Computed values

At the DFT-r2SCAN level, MnPtTe2 (Pmma, #51) (+2% uniaxial strain along [100], other dimensions held) (remark: doubtful: it relaxed to a cell whose proportions differ from the given one's by over 8%) shows a magnetization M of 1.09 Bohr magnetons per atom.

At the DFT-PBEsol level, GeSiW (I4mm, #107) shows an a-axis lattice constant of 3.252 Å, a lattice constant c of 8.003 Å, a density of 11.16 g/cc, an average nearest-neighbor distance of 2.627 Å, a minimum first-shell distance around W of 2.629 Å and a longest center-to-vertex distance in the W coordination polyhedron of 2.727 Å.

At the DFT-r2SCAN level, AlBP2 (C2/m) (remark: doubtful: so small a gap may close between the k-points) shows a calculated energy gap of 0.07 eV.

According to GFN1-xTB (tight binding), GeSi2N4 (Pm) (at 4.5 GPa) has an orientationally averaged effective hole mass (harmonic average) of 2.006 mₑ.